Calculated properties

Calculations on Si migration by the vacancy mechanism in bixbyite In2O3 in Ia-3 (path: the lowest for long-range travel, on In's site, paired with a vacancy of In, charge -2) with DFT-PBEsol (remark: not checked against measurements) yield a migration energy of 1.87 eV.
With DD-r2SCAN, we obtain for zinc replacing silicon in orthorhombic disilicon dinitride oxide in Cmc2_1 (in its lowest form at each charge) (remark: the supercell may bias an open shell's anisotropy; not checked against measurements) a gradient of formation energy against tensile biaxial strain, (001) plane, charge -1, p-type limit (E_F at VBM) of -181 meV/% and a formation energy strain slope, uniaxial tension ∥ [100], q = -1, E_F − E_VBM = 0 of -109 meV/%.
With HSE06+D3(BJ)//r2SCAN+rVV10, we obtain for a 2-atom Pt cluster on monolayer MoS2 (unreacted with the surface) (remark: the same calculation in r2SCAN+rVV10 missed its lab check) an energy of the heaped or upright form less the flat-lying form of 1.10 eV.
Calculations on gaseous Y(OMe) (name: methoxoyttrium) with ωB97X-D3(BJ) yield a q_Hirshfeld(Y) of 0.27 e and a Hirshfeld charge on the methoxy ligand of -0.27 e.
Calculations on an extra Rh atom in amorphous Ru37Ta37N26 (relaxed from the largest voids, mean over sites) with PBEsol on r2SCAN geometries (remark: the same calculation in r2SCAN missed its lab check; a learned potential made the glass; some hops end in hardly any well; single hops understate the barrier to diffusion) yield an activation energy of the lowest-barrier elementary jump of 1.32 eV and a saddle-point solution energy of the lowest-barrier hop vs. bulk Rh of 1.92 eV.
Calculations on a bilayer of α-In2Se3-type In2S3 (fourfold side down) on α-In2Se3-type In2S3 (fourfold side up) sliding from AcBbA BaAcB to AcBbA CbBaC stacking (sites lettered from the bottom, anions in capitals) with rev-vdW-DF2 (remark: not checked against measurements; a layer's own planes slip at some shifts, so it may keep its form only by symmetry; sensitive to the choice of valence shells; a change to the β form may be easier than sliding) yield a sliding barrier (out of AcBbA CbBaC stacking) of 21.07 meV per unit cell, a sliding barrier per area (out of AcBbA CbBaC stacking) of 1.607 meV/Å² and a sliding barrier (out of AcBbA BaAcB stacking) of 18.44 meV per unit cell.
With r2SCAN on r2SCAN+rVV10 geometries, we obtain for a C atom (in CH3; bonded to 3 H, and to Al of the surface) of reacted ZnMe2 (split into CH3Zn (on O) and CH3 (on Al)) on clean α-Al2O3(0001) slab (coverage 0.73 per nm²) (remark: other products may be lower) a ground-state Bader charge of C of -0.72 e, a C Bader charge (core-hole state, incl. hole charge) of -1.33 e and an adsorbate's uptake of Bader electrons in response to core ionisation (overstates the charge transfer) of 0.17.
With ωB97M-V//ωB97X-D3(BJ), we obtain for dissociative electron capture by gaseous AlH3(OH2) to form the AlH3⁻ anion and neutral H2O (remark: not checked against measurements) a 0 K thermochemical threshold energy of 0.50 eV.
Calculations on CuAuSn in I4/mmm (r2SCAN structure) with PBEsol + Boltzmann transport with a constant mean free path (remark: the same calculation in r2SCAN missed its lab check) yield a weak-field ordinary Hall coefficient at 295 K with the magnetic field along the a axis of -0.339 ×10⁻¹⁰ m³/C, a normal Hall coefficient at 295 K in a weak magnetic field parallel to c (negative for n-type conduction) of -0.328 ×10⁻¹⁰ m³/C and a direction-averaged ordinary low-field Hall coefficient R_H at 295 K (negative for electrons) of -0.335 ×10⁻¹⁰ m³/C.
With PBEsol ΔSCF on HSE06+D3(BJ) geometries, we obtain for a Si atom (bonded to 4 O at 1.54 to 1.67 Å; 1.5 Å from the defect's centre; 2.0 Å into the amorphous SiO2 from the interface) at an O dangling bond (backed by one Si) (charge -1; 0.7 Å into the amorphous SiO2 from the interface) in a stack of amorphous SiO2 on monolayer MoS2 (remark: atoms' shifts narrowly missed their lab check; one small model of the interface; the frozen core made Si's shifts 12% too large in test molecules) a change in the same atom's Si 2p binding energy on introducing the defect of -2.20 eV, an initial-state part of the defect-induced Si 2p BE shift (same atom, with vs. without the defect) of -1.90 eV and a screening part of the defect-induced Si 2p core-level shift (same atom, with vs. without the defect) of -0.30 eV.
With r2SCAN+rVV10, we obtain for a freestanding (100)-oriented monoclinic Hf0.5Zr0.5O2 (P21/c) thin film with a thickness of 6 cation layers (Hf and Zr in alternate planes, with 1 × (O replaced by 2 F) on each face per 27 Å² cell) (remark: not checked against measurements) an effective coordination number (ECoN) of cation layer 1 from the higher-vacuum-level surface of 5.4, an effective coordination number (ECoN) of cation layer 2 from the higher-vacuum-level surface of 6.7, an effective coordination number (ECoN) of cation layer 3 from the higher-vacuum-level surface of 6.8, an effective coordination number (ECoN) of cation layer 4 from the higher-vacuum-level surface of 6.8, an effective coordination number (ECoN) of cation layer 5 from the higher-vacuum-level surface of 6.7 and an effective coordination number (ECoN) of cation layer 6 from the higher-vacuum-level surface of 5.7.
Calculations on the initial uptake of tetrakis(tert-butoxo)hafnium after the inhibitor butanal (100 Pa; a layer with a one-molecule gap in each cell wherever it stays) on clean tungsten (110) versus OH-terminated amorphous HfO2 (6.7 OH/nm²) (precursor at 10 Pa) with transition-state theory on rev-vdW-DF2//r2SCAN+rVV10 (no better than guessing on published processes) (remark: this method missed its lab check on sticking probabilities; first steps on ideal surfaces, not a film's selectivity; one patch of a glass that a learned potential made; this approach missed its lab check on selectivity; uptake on HfO2 is rough; uptake on W(110) may be too high) yield a log10 uptake rate on W(110) minus log10 uptake rate on HfO2 at 150 °C of -10.4, a log10 uptake rate on W(110) minus log10 uptake rate on HfO2 at 250 °C of -10.6 and a log10 uptake rate on W(110) minus log10 uptake rate on HfO2 at 350 °C of -10.4.
With transition-state theory on PBE0-D3(BJ), we obtain for the gas-phase reaction BiH2(OEt) → BiH + EtOH (remark: not checked against measurements; the products need a change of spin) a decadic logarithm of k∞ in s⁻¹ at a temperature of 200 °C of -2.6, a decadic logarithm of k∞ in s⁻¹ at a temperature of 300 °C of 0.2 and a decadic logarithm of k∞ in s⁻¹ at a temperature of 400 °C of 2.2.
With TASK, we obtain for an As dangling bond (backed by one As, one Ga and one In) with added Cl near the interface of Al2O3 on As-terminated In0.5Ga0.5As(001) (0.9 Å into the In0.5Ga0.5As from interface 1, the upper As-terminated (001) face of In0.5Ga0.5As against Al2O3) (remark: one site in one model; shallow levels aren't counted; a lower structure may be missing; the passivant doesn't stay bonded at the defect; the defect moves or rebonds away from this site) a most stable defect charge state with the Fermi energy at the valence-band maximum of In0.5Ga0.5As of -1 e and a q(E_F = E_CBM), In0.5Ga0.5As of -2 e.
Calculations on sulfur replacing oxygen in alpha-gallia in R-3c with r2SCAN with HSE06 band edges yield a ZPL of the conduction-band-to-defect transition (initial charge state +1) of 3.20 eV, a Franck–Condon shift for electron capture at charge +1 of 0.96 eV, an avg. phonon energy (e⁻ capture at q = +1) of 58 meV, a lower limit on the Huang–Rhys factor for electron capture by a center of charge +1 of 16.5, a classical electron capture barrier ΔE_b (initial charge +1) of 1.29 eV and a full width at half maximum of the emission band at room temperature for electron capture at charge +1 of 0.62 eV.
With HSE06-D3(BJ)//r2SCAN+rVV10, we obtain for the reaction O-H* + HfCp(NMe2)3 → O-Hf(C5H5)(NMe2)2* + HNMe2 (HfCp(NMe2)3 = (cyclopentadienyl)tris(dimethylamido)hafnium) at a full inhibitor layer of trimethoxy(phenyl)silane (bound by SiPh(OMe)3 + H* → SiC8H11O2* + CH4O; 2.1 per nm²), less one molecule per cell, on a-SiO2 with a surface OH coverage of 4.1 per nm² (1.45 nm² cell) (remark: not checked against measurements; one patch of a glass that a learned potential made; the reference layer relaxed to a lower form; the slab has a lower form) a ΔE‡ relative to the separated reactants of -0.84 eV, a reaction barrier from the adsorbed state of 0.37 eV, a transition-state energy difference between the inhibited and uninhibited surfaces (inhibited − uninhibited, each at its best site) of 0.82 eV, a reaction energy with the products still adsorbed, referenced to the separated reactants of -1.64 eV and a reaction energy to the fully separated products, referenced to the separated reactants of -1.53 eV.
With PBEsol ΔSCF on r2SCAN+rVV10 geometries, we obtain for an In atom (bonded to 6 O) of gaseous tris(acetylacetonato)indium (In(acac)3) (isolated molecule) (remark: its lab check passed, but lacked some of these elements; its calibration, in a metal, may not carry over) an In 3d5/2 XPS binding energy on the vacuum scale with single-line experimental calibration of 449.72 eV.
Calculations on a C atom (bonded to H and 2 C; C-C 1.38 to 1.39 Å; one of 2 alike) of intact adsorbed pyridine on bare AlN(10-10) surface (coverage 1.08 per nm²) with HSE06 ΔSCF on r2SCAN+rVV10 geometries (remark: its lab check passed, but had no case like this; less sure, as electrons probably drifted into a level that the hole pulls down) yield a C 1s binding energy (referenced to the vacuum level of the adsorbate-free surface, calibrated to one measured line) of 290.98 eV.
With PBE0-D3(BJ)//ωB97X-D3(BJ), we obtain for the gas-phase dissociation RhMe2 → RhMe + CH3 (remark: not checked against measurements; a ground state's spin is unsure) a bond dissociation energy at 0 K of 2.31 eV.
With r2SCAN on r2SCAN+rVV10 geometries, we obtain for an N atom (bonded to 3 H, and to Si of the surface; donating 2 H bonds to N) of intact adsorbed NH3 on bare β-Si3N4(0001) (coverage 0.67 per nm²) (remark: the surface is metastable, as it has a lower form) a ground-state Bader charge of N of -1.55 e, a N Bader charge (core-hole state, incl. hole charge) of -1.44 e and an adsorbate's uptake of Bader electrons in response to core ionisation (overstates the charge transfer) of 0.28.
With r2SCAN+rVV10, we obtain for the reaction ethanedithiol → C2H5S2* + H* (by S-H scission; ethanedithiol = 1,2-ethanedithiol) on bare Cu(111) (0.88 nm² cell) (remark: this method missed its lab check on barriers) a reaction barrier from the adsorbed state of 0.34 eV and a ΔE‡ relative to the separated reactants of -0.89 eV.
With DFT-r2SCAN, we obtain for an O atom (bonded to 3 In and 1 Ga; 3.18 Å from the defect) at interstitial H (charge -1; as H on metal; nearest metals In at 1.8 Å, Ga at 2.1 Å, In at 2.3 Å, Ga at 3.3 Å and In at 3.4 Å) in amorphous In-Ga-O with In:Ga = 1:1 (remark: such values missed their lab check; a learned potential made the glass; usually not the lowest form at this charge) a ¹⁷O QCC (C_Q) of 2.60 MHz and an electric-field-gradient (EFG) asymmetry η of 0.31.
With HSE06 on r2SCAN+rVV10 geometries, we obtain for charge-compensated La/Ce co-doped polar orthorhombic HfO2 (Pca2_1) with La on 6.25% and Ce on 3.12% of cation sites and vacancies on 1.56% of O sites (stress-free, one quasi-random Hf29La2CeO63 cell, uniform polarization reversal through the tetragonal structure) (remark: the tetragonal structure is distorted) a calculated energy gap (at the transition state) of 4.17 eV.
Calculations on the reaction O-H* + Ru(EtCp)2 → O-Ru(EtCp)* + EtCpH (Ru(EtCp)2 = bis(ethylcyclopentadienyl)ruthenium) at a full inhibitor layer of trimethoxy(propyl)silane (bound by Si(nPr)(OMe)3 + H* → SiC5H13O2* + CH4O; 2.5 per nm²) on a-HfO2 with a surface OH coverage of 6.7 per nm² (1.19 nm² cell) with HSE06-D3(BJ)//r2SCAN+rVV10 (remark: not checked against measurements; from a constrained structure, not a true saddle; one patch of a glass that a learned potential made) yield a ΔE‡ relative to the separated reactants of 4.31 eV, a reaction barrier from the adsorbed state of 5.05 eV and a transition-state energy difference between the inhibited and uninhibited surfaces (inhibited − uninhibited, each at its best site) of 3.58 eV.
With DFT-r2SCAN, we obtain for the polar Pca2₁ phase of Hf0.5Zr0.5O2 with 3.12 cat.% Mn and compensating vacancies on 1.56% of O sites (stress-free, one quasi-random Zr16Hf15MnO63 cell, uniform polarization reversal with the polar and spacer layers swapping roles) (remark: the same calculation in r2SCAN+rVV10 missed its lab check; another path to the same state is lower; real films switch at far lower fields) an intrinsic coercive field from max. dE/dP along the path, forward switching of 14.5 MV/cm and an intrinsic E_c from the steepest slope of the path (backward) of 12.3 MV/cm.
With B3LYP-D4/C-PCM, we obtain for the second intermediate in the aqueous cleavage of the Si-As bond of Si(OH)3-AsH2 (a cluster model of arsenic-doped silicon) by HF (3 further explicit waters, etchant at 1 mol/L, associative path; at this point: with the bond broken and a new group on the center) a distance between the central Si and the leaving As of 3.899 Å, a silicon–fluorine distance in the new bond of 1.611 Å and an angle between the newly formed bond and the leaving-group bond of 159 deg.
Calculations on a Zn atom (neighbours O at 1.97, 1.98 and 2.00 Å; H at 1.66 Å; nearest metal Zn at 2.99 Å; 1.66 Å from the defect) at interstitial H (charge -1; as H on metal; nearest metals Zn at 1.7 Å, Zn at 1.7 Å, Ga at 2.8 Å, Zn at 3.0 Å and In at 3.1 Å) in non-crystalline In–Ga–Zn oxide with [In]:[Ga]:[Zn] = 5:1:6 with HSE06 on r2SCAN geometries (remark: such values missed their lab check; a learned potential made the glass; usually not the lowest form at this charge) yield a ⁶⁷Zn NMR quadrupolar coupling parameter C_Q of 19.1 MHz and an electric-field-gradient (EFG) asymmetry η of 0.64.
Calculations on an O atom (bonded to 2 In and 1 Ga; 3.17 Å from the defect) at an O vacancy (charge +2; the missing O was bonded to 1 In, 1 Ga and 1 Zn; nearest metals Zn at 2.2 Å, In at 2.2 Å, Ga at 2.3 Å, Zn at 3.3 Å and In at 3.4 Å) in non-crystalline In–Ga–Zn oxide with [In]:[Ga]:[Zn] = 4:2:3 with HSE06 on r2SCAN geometries (remark: such values missed their lab check; a learned potential made the glass) yield a ¹⁷O QCC (C_Q) of 5.59 MHz.
Calculations on the etch step *IrCl3 + *Cl → IrCl4(g) (the Ir is an adatom, and takes Cl from the terrace) on Ir(111) at a terrace loading of 5.9 Cl/nm² (1.02 nm² cell) with r2SCAN+rVV10 yield a zero-point correction to the activation barrier of -0.01 eV.
Calculations on the gas-phase dissociation CoCp(C2H4)2 → Co(C2H4)2 + Cp with B2GP-PLYP-D3(BJ)//ωB97X-D3(BJ) (remark: not checked against measurements; the double hybrid and the other functionals disagree) yield a bond dissociation energy at 0 K of 4.77 eV.
Calculations on single Au atom on freestanding 1T-HfS2 monolayer with two S vacancies at nearest sites on opposite faces with HSE06+rVV10 on r2SCAN+rVV10 geometries (remark: not checked against measurements; leaving the opening costs more) yield a barrier to cross the sheet from its landing position of 1.39 eV.
Calculations on dissociative electron attachment to gas-phase AlH3(OH2) yielding H⁻ and AlH2(OH2) with B2GP-PLYP-D3(BJ)//ωB97X-D3(BJ) (remark: not checked against measurements) yield a 0 K thermochemical threshold energy of 3.15 eV.